First-principles data

As$_3$BiSb$_5$Se$_3$ (space group Cm, monoclinic) by PBEsol → mean distance from Bi to its 6 nearest neighbours 2.973 Å, mean distance from Sb to its 6 nearest neighbours 2.924 Å
BiSb3Te4S2 (space group Pm) by r2SCAN+D3(BJ) → mean distance from Bi to its 6 nearest neighbours 2.987 Å, mean distance from Sb to its 6 nearest neighbours 2.953 Å